Simulation summary

Ru(0001) fully covered with fcc-site H, Al atom (in a molecule with no bond to the surface; bonded to 3 C) of intact adsorbed AlEt3, adsorbed at a surface density of 0.99 × 10¹⁴ per cm²
functional: RPBE ΔSCF on r²SCAN+rVV10 geometries
remark: its lab check passed, but had no case like this; its calibration, in a metal, may not carry over; a charge-transfer final state, so the main line may lie higher
Al 2p3/2 BE (vs. EF, one-point calibration to experiment): 72.21 eV

bare α-Al2O3(0001), surface Al atom (bonded to 3 O, and to C of the adsorbate; 0.4 Å above the adsorbate-free surface's top heavy atom) beside intact adsorbed AlMeCl2, coverage 0.73 per nm²
functional: PBEsol ΔSCF on r²SCAN+rVV10 geometries
remark: its lab check passed, but had no case like this; its calibration, in a metal, may not carry over
Al 2p3/2 binding energy (referenced to the vacuum level of the adsorbate-free surface, calibrated to one measured line): 78.91 eV

clean AlN(10-10) surface, surface Al atom (bonded to 3 N, and to B of the adsorbate; level with the adsorbate-free surface's top heavy atom) beside reacted B2H6 (rearranged), adsorbed at a surface density of 1.08 × 10¹⁴ per cm²
functional: HSE06 ΔSCF on r²SCAN+rVV10 geometries
remark: its lab check passed, but had no case like this; its calibration, in a metal, may not carry over; other products may be lower
Al 2p3/2 binding energy (referenced to the vacuum level of the adsorbate-free surface, calibrated to one measured line): 78.86 eV

Al(111) (clean surface), surface Al atom (bonded to H and 9 Al; level with the adsorbate-free surface's top heavy atom) beside the adsorbed product of the step B2H6 → H* + B2H5* (B2H6 dissociates at its B-H bond), adsorbed at a surface density of 0.91 × 10¹⁴ per cm²
functional: r²SCAN ΔSCF on r²SCAN+rVV10 geometries
remark: its lab check passed, but had no case like this; the product may have lower forms
Al 2p3/2 BE (vs. EF, one-point calibration to experiment): 72.75 eV
binding energy offset of the aluminum 2p3/2 photoemission peak from the substrate's own peak: 0.10 eV
initial-state contribution to the Al 2p3/2 core-level shift relative to the substrate peak: 0.19 eV
final-state (screening) contribution to the Al 2p3/2 binding energy shift from the substrate line: -0.09 eV